We ran MACE-MPA-0 (machine-learned potential) on ordered Cd<sub>0.25</sub>Zn<sub>0.75</sub>O (space group R-3m) and found that its bulk modulus is 159 GPa.

When Ag<sub>5</sub>Na<sub>7</sub>Sb<sub>4</sub>O<sub>16</sub> (space group P2) is calculated with SevenNet-0 (machine-learned potential), the bulk modulus is 54 GPa.

When Zn<sub>4</sub>PdPt<sub>5</sub> (space group P4/mmm) is calculated with PET-OMat-S (machine-learned potential), the bulk modulus is 176 GPa.

When Al<sub>4</sub>GaFe<sub>7</sub> (space group P-3m1) is calculated with PBEsol, the bulk modulus is 154 GPa.

When Zn<sub>5</sub>Pd<sub>6</sub>Y (space group Cmmm) is calculated with PET-MAD-S 1.6 (machine-learned potential), the bulk modulus is 121 GPa.

We ran optB88-vdW on TlCaSCl (space group R3m) and found that its bulk modulus is 26 GPa.

We ran MACE-MPA-0 (machine-learned potential) on NbPt3 (space group I4/mmm) and found that its bulk modulus is 274 GPa.

We ran BEEF-vdW on LuScCF2 (space group C2/m) and found that its bulk modulus is 57 GPa.